Formula, Space group, System, Theory, Remark, Result
Hf2Si, I4/mcm, -, LDA, -, electronic density of states near the Fermi level (within about 0.2 eV) 0.417 states/eV per atom
Al5PtNiCo2Ru, Amm2, -, optB88-vdW, -, electronic density of states near the Fermi level (within about 0.2 eV) 0.445 states/eV per atom
SnZnCu2Se2Te2, C2, +1.5% strain applied along the [001] axis, GGA-PBEsol, -, electronic density of states near the Fermi level (within about 0.2 eV) 0.083 states/eV per atom; strain energy Es 0.699 meV per atom; longitudinal stress in uniaxial tension (+) or compression (−) 0.620 GPa
Co2Al3Ru, P3m1, -, r²SCAN, -, electronic density of states near the Fermi level (within about 0.2 eV) 0.678 states/eV per atom; near-EF spin polarization -39.54 %; max. atomic spin moment ms 2.112 Bohr magnetons
Cu2TeSe6, P-31m, -, HSE, doubtful, electronic density of states near the Fermi level (within about 0.2 eV) 0.517 states/eV per atom
Al4SnRhSc, P4/mmm, "(100) in-plane biaxial strain of +1%, no out-of-plane cell relaxation", GGA-PBEsol, -, electronic density of states near the Fermi level (within about 0.2 eV) 0.353 states/eV per atom; strain energy Es 2.765 meV per atom; mean in-plane stress (negative in compression) 2.419 GPa
Ni3IrTi4, R-3m, -0.8% (0001) biaxial strain, HSE, -, electronic density of states near the Fermi level (within about 0.2 eV) 0.703 states/eV per atom; strain energy Es 1.243 meV per atom; mean in-plane stress (negative in compression) -1.953 GPa
PtGdPO, P4/nmm, -, PBEsol+SOC, -, electronic density of states near the Fermi level (within about 0.2 eV) 0.404 states/eV per atom; max. atomic spin moment ms 6.704 Bohr magnetons; maximum absolute local orbital moment 0.041 Bohr magnetons
Al3PtRu2, P4/mmm, at 10 GPa, HSE12, -, electronic density of states near the Fermi level (within about 0.2 eV) 0.168 states/eV per atom
Au3Ge, P6_3/mmc, -, MVS, -, electronic density of states near the Fermi level (within about 0.2 eV) 0.295 states/eV per atom
Mo3V, Fm-3m, at 7.5 GPa, HSE, -, electronic density of states near the Fermi level (within about 0.2 eV) 0.398 states/eV per atom; average vF 7.921 10⁵ m/s
ordered In0.5Al0.5As0.5Sb0.5, Pmmn, -, WC, -, electronic density of states near the Fermi level (within about 0.2 eV) 0.389 states/eV per atom
Sn3Mg4, Immm, at 0.5 GPa, HSE, -, electronic density of states near the Fermi level (within about 0.2 eV) 0.317 states/eV per atom
ordered ReSSe0.5Te0.5, -, atomically thin sheet, LDA, -, electronic density of states near the Fermi level (within about 0.2 eV) 0.315 states/eV per atom
Os4Al, I4/m, on the lattice of Fe4Al, AM05, -, electronic density of states near the Fermi level (within about 0.2 eV) 0.661 states/eV per atom
Nb4Hf, C2/m, using the TiNb4 cell parameters, r²SCAN, -, electronic density of states near the Fermi level (within about 0.2 eV) 1.246 states/eV per atom; VRH shear modulus G 41.19 GPa; Young's modulus E in the Hill approximation 115.2 GPa; Poisson's ratio νH in the Hill approximation 0.398; longitudinal sound velocity vl (polycrystalline) 4.865 km/s; shear sound speed (polycrystalline) 2.004 km/s